1. amorphous aluminum-tin-zinc oxide with a cation ratio of Al:Sn:Zn = 1:2:4: r²SCAN (remark: a learned potential made the glass; not checked against measurements; sensitive to soft modes) ionic part of the static dielectric constant 8.9
2. amorphous In–Si mixed oxide, In:Si = 5:1 in at.%: r²SCAN (remark: a learned potential made the glass; not checked against measurements; sensitive to soft modes) ionic part of the static dielectric constant 10.0
3. amorphous In-Zn oxide (In:Zn = 1:2): r²SCAN (remark: a learned potential made the glass; sensitive to soft modes) ionic part of the static dielectric constant 10.1
4. amorphous indium-gallium-zinc oxide with a cation ratio of In:Ga:Zn = 1:1:2: r²SCAN (remark: a learned potential made the glass; sensitive to soft modes) ionic part of the static dielectric constant 8.0